First-principles data

tetragonal SrRhGe3 [I4mm], at 5 GPa; PBEsol+DMFT; maximum dynamically screened moment of a d shell in the paramagnetic state: 0.038 Bohr magnetons; max. instantaneous d moment: 1.126 Bohr magnetons; quasiparticle mass renormalization: 1.023
orthorhombic Y2Co2Cu [Immm]; PBEsol+DMFT; maximum dynamically screened moment of a d shell in the paramagnetic state: 0.279 Bohr magnetons; max. instantaneous d moment: 1.433 Bohr magnetons; quasiparticle mass renormalization: 1.394
rhombohedral WNi3 [R-3m]; PBEsol+DMFT; maximum dynamically screened moment of a d shell in the paramagnetic state: 0.142 Bohr magnetons; max. instantaneous d moment: 1.067 Bohr magnetons; quasiparticle mass renormalization: 1.220
tetragonal La2NiO2 [I4/mmm]; PBEsol+DMFT; maximum dynamically screened moment of a d shell in the paramagnetic state: 0.955 Bohr magnetons; max. instantaneous d moment: 1.080 Bohr magnetons